DFT results

With PET-OMat-S (machine-learned potential), we obtain for tetragonal Sc₂SbTe in P4/mmm a bulk elastic modulus of 65 GPa. Calculations on monoclinic InAl₄Sb₂P₃ in Cm with PBEsol yield a shear modulus (VRH average) of 35.26 GPa, a modulus of elasticity (Hill average) of 90.05 GPa, a Γ-point frequency of the computational cell's topmost phonon branch of 426.5 cm⁻¹, an alloy formation enthalpy from the Cm parent compounds InAl₄Sb₅ and InAl₄P₅ of 43.56 meV/atom, a Poisson's ratio from the Hill-averaged bulk and shear moduli of 0.277 and a calculated Vickers hardness (empirical relation) of 5.324 GPa. With r2SCAN, we obtain for rhombohedral CaIn₂P₂ in R3̄m a stiffness matrix element C33 of 113.7 GPa, a stiffness matrix element C44 of 34.70 GPa, a Poisson's ratio from the Hill-averaged bulk and shear moduli of 0.233, a longitudinal wave speed cL in a polycrystal of 5.038 km s⁻¹, a polycrystalline transverse sound velocity of 2.972 km s⁻¹ and a Debye temperature from elastic constants of 335.9 K. With PBEsol, we obtain for monoclinic InGaAl₂Sb₃As in Cm an effective mass of electrons of 0.12 mₑ. Calculations on tetragonal Rb₂Mg₂PSb in P4mm with PBEsol yield a stiffness matrix element C13 of 13.71 GPa, a stiffness matrix element C33 of 33.92 GPa, a stiffness matrix element C44 of 11.51 GPa, a Poisson's ratio from the Hill-averaged bulk and shear moduli of 0.225, a longitudinal wave speed cL in a polycrystal of 3.651 km s⁻¹ and a polycrystalline transverse sound velocity of 2.174 km s⁻¹. With PBEsol, we obtain for tetragonal FeNi₂MgN in P4/mmm a net spin moment of 0.23 μB/atom. With r2SCAN, we obtain for orthorhombic Hf₂TaNbGe₂ in Immm (sheared by +1.5% between the [001] and [010] axes) (remark: without LO-TO splitting) a highest Γ-point phonon frequency of 281 cm⁻¹. With LDA, we obtain for monoclinic MgZnHgO₃ in P2/m (remark: doubtful) a directional harmonic mean hole mass ⟨1/mh*⟩⁻¹ of 1.137 mₑ.